First-principles data

CsCl-type EuSe by r2SCAN+rVV10 → avg. Bader charge (Eu) 1.39 e, avg. Bader charge (Se) -1.39 e
Co(SO₄)₂ (space group P1, No. 1) by r2SCAN+U → C44 25.7 GPa, C55 23.2 GPa, C66 18.4 GPa, C14 2.9 GPa, C15 -2.5 GPa, C16 -0.2 GPa
hafnium niobium boride (Hf₃Nb₂B₆) (space group Cmmm, No. 65) by DFT (r2SCAN) → DOS at E_F with SOC 0.25 per eV per atom, E_coh (SOC) 7.06 eV per atom
intermetallic Ca₂Ir₄InSn₃ (space group P4̄m2, No. 115) by DFT (r2SCAN) → number of electrons in occupied 5s states per Sn atom 1.4, occupied Sn 5s band center relative to the Fermi level -8.15 eV, number of electrons in occupied 5p states per Sn atom 2.9, occupied Sn 5p band center relative to the Fermi level -3.61 eV
Ru2GaAl (space group P4/mmm) by DFT (r2SCAN) → width of the hyperbolic region 0.00 eV, average interband contribution to Im(ε) in the 800–2500 nm range 6.2
La2Pd6As (space group R-3m) by DFT (r2SCAN) → Drude plasma frequency 3.44 eV, Fermi-surface rms average of v_F 3.79 ×10⁵ m/s, product of electrical resistivity ρ and carrier mean free path λ 17.3 ×10⁻¹⁶ Ω m², ω_p,min 3.13 eV, highest plasma frequency ω_p in any direction 3.98 eV, ρ_0λ along the best axis 14.1 ×10⁻¹⁶ Ω m²
intermetallic SrCu₂Al₂ (space group P4/nmm, No. 129) by DFT (r2SCAN) → ε″ (interband, 3 eV) 4.8, ε″ (interband, 5 eV) 5.0
Au2SnAs (space group R-3m) by DFT (r2SCAN) (remark: metallic, and in good metals electrons carry most of the heat) → B/G ratio 4.67, v_l 3.26 km/s, speed of sound (transverse waves) 1.33 km/s, Debye velocity 1.51 km/s, Debye temperature (Θ_D) 162 K, κ_min 0.43 W/(m K)